Simulation summary

- CaPb4S5 (I4/m, no. 87): HISS calculated E_gap 1.79 eV
- AsHMg2 (R-3m, no. 166), at the lattice parameters of Mg2PH: DFT (r2SCAN) calculated E_gap 1.90 eV
- Au2Cs3P2Rb (Pm, no. 6): revM11 calculated E_gap 5.41 eV
- As2CsMg4P (P4/mmm, no. 123), biaxially strained by -2% in the (100) plane: r²SCAN+SOC calculated E_gap 1.53 eV
- LaSi6Sr2 (P6/mmm, no. 191): hybrid DFT (HSE06) calculated E_gap 0.00 eV
- Gd3C (Immm): hybrid DFT (HSE06) calculated E_gap 0.00 eV
- thortveitite-type scandium pyrogermanate, biaxially strained by -1.5% in the (100) plane: hybrid DFT (HSE06) calculated E_gap 6.42 eV
- Al2InN3 (P-3m1, no. 164), at 12 gigapascals: hybrid DFT (HSE06) calculated E_gap 4.20 eV
- AgNaS (F-43m, no. 216): mBEEF calculated E_gap 0.99 eV
- BiO6Sr2Ta (R-3, no. 148): SG4 calculated E_gap 2.36 eV
- ReW2 (Cmmm, no. 65): GAM calculated E_gap 0.00 eV
- KLa2NbO6 (C2/m), +1% biaxial strain in the (001) plane: r²SCAN+SOC calculated E_gap 4.25 eV
- AsGa8N7 (P3m1, no. 156): DD-r²SCANH calculated E_gap 1.68 eV
- Mg3Pt2Si2Zn (P3m1, no. 156): r²SCAN+rVV10 calculated E_gap 0.00 eV
- CuMg2Sn (P4/mmm, no. 123): hybrid DFT (HSE06) (remark: doubtful: it relaxed to a cell whose proportions differ from the given one's by over 8%) calculated E_gap 0.00 eV
- In3Se2 (C2/m, no. 12): HISS calculated E_gap 0.00 eV